{"compound": "HgZn3Te3S", "space_group": "Cm, #8", "method": "GGA-PBEsol", "remark": "doubtful: the gap is so narrow that the bands may be inverted", "hole conductivity effective mass (directional harmonic mean) [mₑ]": 0.140}